First-principles data

| compound | symmetry | case | functional | result | measured |
|---|---|---|---|---|---|
| gahnite (zinc aluminate) | - | -1.5% uniaxial strain along [111] | r²SCAN | lowest ω_opt(Γ) (< 0 if imaginary) 194.1 cm-1; direction-averaged optical dielectric constant 3.217; long-wavelength index of refraction (isotropic average) 1.794; signed birefringence (nε − nω) -0.010 | unstrained ZnAl2O4 (gahnite, Fd-3m): refractive index = 1.82 (single crystal, at 589 nm) |
| tetragonal Rh4ZnGe2 | P4/mmm | - | GGA-PBEsol | lowest ω_opt(Γ) (< 0 if imaginary) 118.4 cm-1; e-ph resistivity at 300 K (I ∥ ab) 5.097 uOhm cm; phonon-limited resistivity along the c axis at 300 K 5.123 uOhm cm; λ 0.162; 300 K electron mean free path 22.78 nm | - |